Computed values

r2SCAN predicts that Cs2CuH4Li (Fddd, No. 70) has a density of states effective mass for electrons of 0.69 m0, a CB effective density of states at room temperature of 1.4e+19 cm⁻³, an energy distance from the lowest conduction band to the next of 0.90 eV, an effective mass of holes of 1.7 m0, a hole DOS mass m_dh of 2.9 m0 and a N_v at room temperature of 1.3e+20 cm⁻³.
r2SCAN+U+rVV10 predicts that AgCl8Fe2K (P-3m1, No. 164) has a density of states effective mass for electrons of 9.9 m0, a CB effective density of states at room temperature of 7.8e+20 cm⁻³, an energy separation to the next conduction band of the same spin of 0.01 eV, an effective mass of holes of 5.9 m0, a hole DOS mass m_dh of 6.5 m0 and a N_v at room temperature of 4.1e+20 cm⁻³.
r2SCAN predicts that Ag3F12LiRb4 (Im-3m, No. 229) has a density of states effective mass for electrons of 2.3 m0, a CB effective density of states at room temperature of 8.7e+19 cm⁻³, an energy separation to the next conduction band of the same spin of 0.00 eV, an effective mass of holes of 1.3 m0, a hole DOS mass m_dh of 1.4 m0 and a N_v at room temperature of 4.3e+19 cm⁻³.
r2SCAN+rVV10 gives C10H8N2O4Zn (P-1, No. 2) a density of states effective mass for electrons of 7.6 m0, a CB effective density of states at room temperature of 5.2e+20 cm⁻³, an energy distance from the lowest conduction band to the next of 0.10 eV, an effective mass of holes of 8.2 m0, a hole DOS mass m_dh of 9.3 m0 and a N_v at room temperature of 7.1e+20 cm⁻³.
r2SCAN+rVV10 gives Cl6Cs5Tl (C2/m, No. 12) a density of states effective mass for electrons of 2.2 m0, a CB effective density of states at room temperature of 8.3e+19 cm⁻³, an energy distance from the lowest conduction band to the next of 0.08 eV, an effective mass of holes of 7.9 m0, a hole DOS mass m_dh of 12 m0 and a N_v at room temperature of 1e+21 cm⁻³.
r2SCAN predicts that Ca2O6PuSc (P21/c, No. 14) has a density of states effective mass for electrons of 21 m0, a CB effective density of states at room temperature of 2.4e+21 cm⁻³, an energy separation to the next conduction band of the same spin of 0.00 eV, an energy separation to the opposite-spin conduction band minimum of 0.39 eV, an effective mass of holes of 7.4 m0 and a hole DOS mass m_dh of 6.7 m0.
r2SCAN+rVV10 predicts that Ba3I2S4 (C2/c, No. 15) has a density of states effective mass for electrons of 4.5 m0, a CB effective density of states at room temperature of 2.4e+20 cm⁻³, an energy distance from the lowest conduction band to the next of 0.10 eV, an effective mass of holes of 2.2 m0, a hole DOS mass m_dh of 4.3 m0 and a N_v at room temperature of 2.2e+20 cm⁻³.
r2SCAN+U predicts that BaCrCsF6 (Imma, No. 74) has a density of states effective mass for electrons of 2.4 m0, a CB effective density of states at room temperature of 9.4e+19 cm⁻³, an energy separation to the next conduction band of the same spin of 1.22 eV, an energy separation to the opposite-spin conduction band minimum of 1.36 eV, a hole DOS mass m_dh of 23 m0 and a N_v at room temperature of 2.7e+21 cm⁻³.
r2SCAN gives 2-manganese tetraphosphide a density of states effective mass for electrons of 1.3 m0, a CB effective density of states at room temperature of 3.7e+19 cm⁻³, an energy distance from the lowest conduction band to the next of 1.02 eV, an effective mass of holes of 1.5 m0, a hole DOS mass m_dh of 1.8 m0 and a N_v at room temperature of 6.2e+19 cm⁻³.
r2SCAN predicts that As2O8SrZr (C2/m, No. 12) has a density of states effective mass for electrons of 1.7 m0, a CB effective density of states at room temperature of 5.6e+19 cm⁻³, an energy distance from the lowest conduction band to the next of 0.84 eV, an effective mass of holes of 4.9 m0, a hole DOS mass m_dh of 8.5 m0 and a N_v at room temperature of 6.2e+20 cm⁻³.
r2SCAN+rVV10 predicts that Cl2I4Rb2Tc (C2/m, No. 12) has a density of states effective mass for electrons of 7.8 m0, a CB effective density of states at room temperature of 5.5e+20 cm⁻³, an energy separation to the next conduction band of the same spin of 0.04 eV, an effective mass of holes of 0.86 m0, a hole DOS mass m_dh of 1.4 m0 and a N_v at room temperature of 4e+19 cm⁻³.
r2SCAN+rVV10 predicts that C16H20FeN14S2 (P-1, No. 2) has a density of states effective mass for electrons of 15 m0, a CB effective density of states at room temperature of 1.5e+21 cm⁻³, an energy distance from the lowest conduction band to the next of 0.05 eV, a hole DOS mass m_dh of 25 m0, a N_v at room temperature of 3.1e+21 cm⁻³ and a splitting of the top two valence bands of 0.00 eV.
r2SCAN gives cubic ruthenium ditelluride a density of states effective mass for electrons of 0.28 m0, a CB effective density of states at room temperature of 3.6e+18 cm⁻³, an energy distance from the lowest conduction band to the next of 1.25 eV, an effective mass of holes of 1.7 m0, a hole DOS mass m_dh of 9.4 m0 and a N_v at room temperature of 7.2e+20 cm⁻³.
r2SCAN+rVV10 gives Ca8As5Br (I-4) a density of states effective mass for electrons of 2.6 m0, a CB effective density of states at room temperature of 1e+20 cm⁻³, an energy distance from the lowest conduction band to the next of 0.04 eV, an effective mass of holes of 0.66 m0, a hole DOS mass m_dh of 1.0 m0 and a N_v at room temperature of 2.7e+19 cm⁻³.
r2SCAN+rVV10 predicts that Li2YBiTe4 (P2/m) has a density of states effective mass for electrons of 0.83 m0, a CB effective density of states at room temperature of 1.9e+19 cm⁻³, an energy distance from the lowest conduction band to the next of 0.38 eV, an effective mass of holes of 0.32 m0, a hole DOS mass m_dh of 0.40 m0 and a N_v at room temperature of 6.4e+18 cm⁻³.
r2SCAN+rVV10 predicts that K3Na3CdBr8 (R-3m) has a density of states effective mass for electrons of 0.47 m0, a CB effective density of states at room temperature of 8e+18 cm⁻³, an energy distance from the lowest conduction band to the next of 1.69 eV, an effective mass of holes of 4.1 m0, a hole DOS mass m_dh of 9.4 m0 and a N_v at room temperature of 7.2e+20 cm⁻³.
r2SCAN+rVV10 predicts that KLi2PSe4 (I-42m, No. 121) has a density of states effective mass for electrons of 0.54 m0, a CB effective density of states at room temperature of 9.9e+18 cm⁻³, an energy distance from the lowest conduction band to the next of 1.96 eV, an effective mass of holes of 1.6 m0, a hole DOS mass m_dh of 1.6 m0 and a N_v at room temperature of 4.9e+19 cm⁻³.
r2SCAN predicts that strontium indium oxide (Fd-3m, No. 227) has a density of states effective mass for electrons of 0.31 m0, a CB effective density of states at room temperature of 4.3e+18 cm⁻³, an energy distance from the lowest conduction band to the next of 3.77 eV, an effective mass of holes of 4.5 m0, a hole DOS mass m_dh of 17 m0 and a N_v at room temperature of 1.7e+21 cm⁻³.
r2SCAN+U gives Ag3CoF6 (P21/c, No. 14) a density of states effective mass for electrons of 24 m0, a CB effective density of states at room temperature of 2.9e+21 cm⁻³, an energy separation to the next conduction band of the same spin of 0.02 eV, an effective mass of holes of 14 m0, a hole DOS mass m_dh of 15 m0 and a N_v at room temperature of 1.4e+21 cm⁻³.
r2SCAN+rVV10 predicts that Cl2Cs5O4Ta (Amm2, No. 38) has a density of states effective mass for electrons of 0.47 m0, a CB effective density of states at room temperature of 8e+18 cm⁻³, an energy distance from the lowest conduction band to the next of 0.86 eV, an effective mass of holes of 8.3 m0, a hole DOS mass m_dh of 14 m0 and a N_v at room temperature of 1.3e+21 cm⁻³.
r2SCAN gives CuH5Li4 (R-3m, No. 166) a density of states effective mass for electrons of 0.79 m0, a CB effective density of states at room temperature of 1.7e+19 cm⁻³, an energy distance from the lowest conduction band to the next of 1.38 eV, an effective mass of holes of 0.79 m0, a hole DOS mass m_dh of 4.4 m0 and a N_v at room temperature of 2.3e+20 cm⁻³.
r2SCAN predicts that F5Fr2ORbZr (I4mm, No. 107) has a density of states effective mass for electrons of 0.43 m0, a CB effective density of states at room temperature of 7e+18 cm⁻³, an energy distance from the lowest conduction band to the next of 0.44 eV, an effective mass of holes of 5.4 m0, a hole DOS mass m_dh of 29 m0 and a N_v at room temperature of 3.9e+21 cm⁻³.
r2SCAN+rVV10 gives C8H16HgMnN12S8 (I-4, No. 82) a density of states effective mass for electrons of 5.7 m0, a CB effective density of states at room temperature of 3.4e+20 cm⁻³, an energy separation to the next conduction band of the same spin of 0.41 eV, an energy separation to the opposite-spin conduction band minimum of 0.01 eV, an effective mass of holes of 37 m0 and a hole DOS mass m_dh of 7.5 m0.
r2SCAN+rVV10 gives Cs3AuS2 (R-3c) a density of states effective mass for electrons of 0.61 m0, a CB effective density of states at room temperature of 1.2e+19 cm⁻³, an energy distance from the lowest conduction band to the next of 0.63 eV, an effective mass of holes of 2.6 m0, a hole DOS mass m_dh of 3.7 m0 and a N_v at room temperature of 1.8e+20 cm⁻³.
r2SCAN+U gives Cs2Mo3O19P5 (P21/m, No. 11) a density of states effective mass for electrons of 7.7 m0, a CB effective density of states at room temperature of 5.4e+20 cm⁻³, an energy separation to the next conduction band of the same spin of 0.00 eV, an effective mass of holes of 17 m0, a hole DOS mass m_dh of 6.5 m0 and a N_v at room temperature of 4.1e+20 cm⁻³.
r2SCAN+U+rVV10 gives Al2Cl6I2Mn (C2/m, No. 12) a density of states effective mass for electrons of 13 m0, a CB effective density of states at room temperature of 1.2e+21 cm⁻³, an energy separation to the next conduction band of the same spin of 0.12 eV, an effective mass of holes of 16 m0, a hole DOS mass m_dh of 11 m0 and a N_v at room temperature of 8.8e+20 cm⁻³.
r2SCAN predicts that aluminium oxide (P2/c, No. 13) has a density of states effective mass for electrons of 0.40 m0, a CB effective density of states at room temperature of 6.4e+18 cm⁻³, an energy distance from the lowest conduction band to the next of 0.20 eV, an effective mass of holes of 2.5 m0, a hole DOS mass m_dh of 4.3 m0 and a N_v at room temperature of 2.3e+20 cm⁻³.
r2SCAN+rVV10 predicts that C12H16O3 (P-1) has a density of states effective mass for electrons of 8.9 m0, a CB effective density of states at room temperature of 6.6e+20 cm⁻³, an energy distance from the lowest conduction band to the next of 0.06 eV, an effective mass of holes of 28 m0, a hole DOS mass m_dh of 15 m0 and a N_v at room temperature of 1.5e+21 cm⁻³.
r2SCAN+rVV10 gives C10H2I2O2S2 (P21/c, No. 14) a density of states effective mass for electrons of 5.5 m0, a CB effective density of states at room temperature of 3.3e+20 cm⁻³, an energy distance from the lowest conduction band to the next of 0.00 eV, an effective mass of holes of 1.6 m0, a hole DOS mass m_dh of 2.7 m0 and a N_v at room temperature of 1.1e+20 cm⁻³.
r2SCAN predicts that CoN2Sr2 (C2/m, No. 12) has a density of states effective mass for electrons of 1.6 m0, a CB effective density of states at room temperature of 4.9e+19 cm⁻³, an energy separation to the next conduction band of the same spin of 0.23 eV, an effective mass of holes of 4.5 m0, a hole DOS mass m_dh of 6.4 m0 and a N_v at room temperature of 4.1e+20 cm⁻³.
r2SCAN+rVV10 gives KSe4SrV (P21/m, No. 11) a density of states effective mass for electrons of 1.9 m0, a CB effective density of states at room temperature of 6.4e+19 cm⁻³, an energy distance from the lowest conduction band to the next of 0.17 eV, an effective mass of holes of 0.95 m0, a hole DOS mass m_dh of 2.8 m0 and a N_v at room temperature of 1.2e+20 cm⁻³.
r2SCAN+rVV10 gives ClGaI2 (P-1, No. 2) a density of states effective mass for electrons of 1.3 m0, a CB effective density of states at room temperature of 3.5e+19 cm⁻³, an energy distance from the lowest conduction band to the next of 0.66 eV, an effective mass of holes of 3.3 m0, a hole DOS mass m_dh of 5.2 m0 and a N_v at room temperature of 2.9e+20 cm⁻³.